r2SCAN predicts that monoclinic CoNi3Si4 (P21/m) has an elastic constant C11 of 319 GPa, an elastic constant C12 of 190 GPa, an elastic constant C13 of 97.5 GPa, an elastic constant C22 of 221 GPa, an elastic constant C23 of 157 GPa and an elastic constant C33 of 285 GPa. r2SCAN gives monoclinic Ag2Au4Ga (C2/m) a per-atom electron population of the occupied Ga(4p) states of 2.4 and a normalized first moment of the occupied Ga 4p projected density of states about E_F of -4.32 eV. r2SCAN+rVV10 gives monoclinic Bi5S7 (C2/m) an elastic constant C11 of 61.1 GPa, an elastic constant C12 of 48.8 GPa, an elastic constant C13 of 25.9 GPa, an elastic constant C22 of 79.2 GPa, an elastic constant C23 of 29.9 GPa and an elastic constant C33 of 61.4 GPa. r2SCAN gives tetragonal Ti2Ni9In (P4/mmm) a net magnetic moment μ of 0.0 Bohr magnetons per atom. r2SCAN+rVV10 predicts that tetragonal InSn2Sb (I-42d) has a ΔH_f of 0.0 eV atom⁻¹. When ZnSe2O5 (Pbcn) is measured, the formation enthalpy is -888.3 kJ/mol (298 K, approximate, derived from dissolution enthalpy, acid solution calorimetry). r2SCAN predicts that monoclinic ZnSe2O5 (C2/c) has a ΔH_f of -1.0 eV atom⁻¹. r2SCAN+rVV10 predicts that monoclinic Ba2PdBr6 (P21/c) has a m_h* (∥ b) of 5.3 m_0, an effective mass of holes at 19° to the c-axis of 6.0 m_0 and a hole effective mass at 19 degrees from the direction perpendicular to the bc plane of 9.3 m_0. r2SCAN predicts that orthorhombic Bi2MgO5 (Pbca) has a per-atom electron population of the occupied Bi(6s) states of 1.4, a centre of gravity of the occupied Bi 6s states with respect to the top of the valence band of -8.68 eV, a per-atom electron population of the occupied Bi(6p) states of 1.2, a centre of gravity of the occupied Bi 6p states with respect to the top of the valence band of -3.80 eV, a per-atom electron population of the occupied O(2p) states of 5.1 and a centre of gravity of the occupied O 2p states with respect to the top of the valence band of -2.36 eV.